Calculated properties

r²SCAN+rVV10 predicts that rhombohedral PdCoO₂(0001) deposited on monoclinic Nb₂O₅(100) has a minimum interfacial distance of 2.02 Å and an interface dipole Δ of -0.28 eV.
r²SCAN with HSE06 band edges predicts that Hf₃W/SiO₂ (remark: a learned potential made the glass; doubtful) has a p-type Schottky barrier height of 5.576 eV.
r²SCAN predicts that ZnZr on amorphous ZrO2 (remark: a learned potential made the glass; this method failed a lab check: effective work function on HfO₂) has a metal gate effective work function of 3.787 eV.
r²SCAN+rVV10 gives hexagonal AlN(101̄0) deposited on cubic CaO(100) a W_sep of 1.27 J/m^2, a minimum interfacial distance of 1.91 Å and an interface dipole Δ of 2.54 eV.
r²SCAN+rVV10 gives a tetragonal InGaSb₂(100) [zincblende (110)]/cubic InAs(110) heterostructure (remark: not checked against measurements) a valence-band edge of InGaSb₂ above that of InAs of 0.66 eV and a conduction-band edge of InGaSb₂ above that of InAs of 0.48 eV.
r²SCAN with HSE06 band edges predicts that LuZr/SiO₂ (remark: a learned potential made the glass; doubtful) has a p-type Schottky barrier height of 5.908 eV.
r²SCAN+rVV10 gives cubic PbSe(110) deposited on orthorhombic Ca₂SiO₄(100) a W_sep of 0.70 J/m^2, a minimum interfacial distance of 2.41 Å and an interface dipole Δ of 2.26 eV.
r²SCAN+rVV10 predicts that Cu(001) on top of RuO₂(110) (rutile type) has a W_sep of 2.18 J/m^2, a work of adhesion (capped at twice the metal surface energy) of 2.18 J/m^2, an equilibrium contact angle of 86 ° and an interfacial distance of 1.36 Å.
r²SCAN+rVV10 predicts that the PtS₂ monolayer/Cr(110) interface has a rigid work of separation of 2.621 J/m^2, an interlayer distance of 1.991 Å, a contact work function of 4.936 eV and a shift of the vacuum level caused by the 2D overlayer of 0.491 eV.
r²SCAN gives the In₂AsP(001)–YSn₃ interface an interfacial energy of -0.13 J/m^2.
r²SCAN gives the Ge(001)–NiSi interface an interfacial energy of 1.28 J/m^2.
r²SCAN predicts that LaPt2 on AlP(110) has an interfacial energy of 0.49 J/m^2.
r²SCAN with HSE06 band edges predicts that Zr3In on InGaAs2(001) (remark: this method failed its lab check) has an n-type Schottky barrier height of -0.18 eV and a p-type Schottky barrier height of 0.70 eV.
r²SCAN gives largely disordered PbRu/ZrO₂, with 4.5 O/nm² at the interface (remark: a learned potential made the glass) a work function of the separated electrode of 4.132 eV.
r²SCAN+rVV10 predicts that Au(111) on YF3(001) (β-YF3 structure) (remark: this method failed a lab check: a work of adhesion's change between two substrates) has a W_sep of 0.52 J/m^2, a work of adhesion (capped at twice the metal surface energy) of 0.52 J/m^2 and an equilibrium contact angle of 125 °.
r²SCAN+rVV10 with HSE06 band edges gives tetragonal FePt(100) deposited on tetragonal HfO₂(001) (remark: this method failed a lab check: a barrier's change between two metals on one substrate) an n-type Schottky barrier height of 1.61 eV and a p-type Schottky barrier height of 4.70 eV.